{"compound": "Al₃Pu", "space_group": "Pm3̄m, cubic", "system": "+4.5% biaxial strain in (001), no Poisson relaxation", "method": "DFT (PBEsol)", "DOS within ~0.4 eV of EF [states/eV per atom]": 1.213, "direction-averaged in-plane stress σip (positive for tension) [GPa]": 7.474}
{"compound": "GaB5P6", "space_group": "P3m1", "system": "+3% biaxial strain in the (10-10) plane", "method": "r2SCAN meta-GGA", "DOS within ~0.4 eV of EF [states/eV per atom]": 0.063, "total energy per atom referenced to zero strain [meV/atom]": 25.40, "direction-averaged in-plane stress σip (positive for tension) [GPa]": 10.26}
{"compound": "NiCo₂Fe₃Mn₆", "space_group": "Cm, monoclinic", "system": "under biaxial strain of +1% in the (001) plane", "method": "DFT (PBEsol)", "DOS within ~0.4 eV of EF [states/eV per atom]": 1.346, "total energy per atom referenced to zero strain [meV/atom]": 3.465, "direction-averaged in-plane stress σip (positive for tension) [GPa]": 5.350}
{"compound": "Y₆As₅S", "space_group": "C2/m, monoclinic", "method": "DFT (PBEsol)", "DOS within ~0.4 eV of EF [states/eV per atom]": 0.167}
{"compound": "Pd5Cu3", "space_group": "P63/mcm", "method": "PBEsol+SOC", "DOS within ~0.4 eV of EF [states/eV per atom]": 1.175}
{"compound": "C₁₆H₈Br₈GaS₄Se₈", "space_group": "C2/c, monoclinic", "system": "uniaxial [001] strain of +1%, laterally clamped", "method": "r²SCAN+D3(BJ)", "DOS within ~0.4 eV of EF [states/eV per atom]": 0.068}
{"compound": "Li₄Y₃Ge₄", "space_group": "Immm, orthorhombic", "system": "in the unit cell of Y₃Cu₄Ge₄", "method": "r2SCAN meta-GGA", "DOS within ~0.4 eV of EF [states/eV per atom]": 0.213}
{"compound": "RhVTi", "space_group": "P2/c, monoclinic", "system": "under biaxial strain of +3% in the (001) plane", "method": "r²SCAN+SOC", "DOS within ~0.4 eV of EF [states/eV per atom]": 1.018}
{"compound": "PtNiSi2", "space_group": "Pm", "system": "+1.6% biaxial strain in the (001) plane, other dimensions held", "method": "AM05", "DOS within ~0.4 eV of EF [states/eV per atom]": 0.293}
{"compound": "Ge₃Sc₂Se₃Te₃", "space_group": "R3m, rhombohedral", "system": "2 GPa", "method": "MS-PBEl", "DOS within ~0.4 eV of EF [states/eV per atom]": 0.210}
{"compound": "CoNi3Cu2", "space_group": "P-3m1", "method": "HSE06 hybrid DFT", "DOS within ~0.4 eV of EF [states/eV per atom]": 0.277, "spin polarization ratio near the Fermi energy [%]": -19.11, "maximum site-projected spin moment [Bohr magnetons]": 2.148}
{"compound": "Zr₃PO", "space_group": "R3̄, rhombohedral", "system": "R3̄-type order, 25% pairs of dissimilar atoms", "method": "optPBE-vdW", "DOS within ~0.4 eV of EF [states/eV per atom]": 0.474}
{"compound": "Al₃Cu₆NbTi₂", "space_group": "P4/mmm, tetragonal", "method": "DFT (PBEsol)", "DOS within ~0.4 eV of EF [states/eV per atom]": 0.611, "spin polarization ratio near the Fermi energy [%]": 1.18, "maximum site-projected spin moment [Bohr magnetons]": 0.444}
{"compound": "tetragonal MnN", "method": "r2SCAN meta-GGA", "DOS within ~0.4 eV of EF [states/eV per atom]": 0.299, "maximum site-projected spin moment [Bohr magnetons]": 3.611, "experiment": "MnN (θ, tetragonally distorted rocksalt, I4/mmm): ordered moment 3.3 μB (for Mn, 298 K, neutron powder diffraction)"}
{"compound": "Ti₇HfS₈", "space_group": "P6̄m2, hexagonal", "method": "r2SCAN meta-GGA", "remark": "doubtful: the average over energy may be far from the value at the Fermi level itself, and can even change the other way", "DOS within ~0.4 eV of EF [states/eV per atom]": 0.244}
{"compound": "CoPtNi2Si4", "space_group": "Amm2", "system": "Amm2 order with 60% unlike pairs", "method": "optB86b-vdW", "DOS within ~0.4 eV of EF [states/eV per atom]": 0.394}